First-principles data

[r²SCAN] InTlK2Cl8 [I-4], at 3 GPa: low-frequency dielectric constant = 9
[r²SCAN+SOC] CuCdOS [P4/nmm]: electronic DOS in a window of about ±0.2 eV centered on the Fermi energy = 0.244 states/eV per atom
[BEEF-vdW] Pt3Nb [Pm-3m], +1% biaxial strain in the (001) plane: softest optical mode frequency at q = 0 (negative if unstable) = 91.44 1/cm
[r²SCAN] Ag5Ni [Cmmm], +1.5% biaxial strain in the (001) plane, other dimensions held: average nearest-neighbor distance ⟨dNN⟩ = 2.794 Å, minimum distance from Ag to its nearest neighbors = 2.783 Å, longest Ag bond length in the first coordination shell = 2.997 Å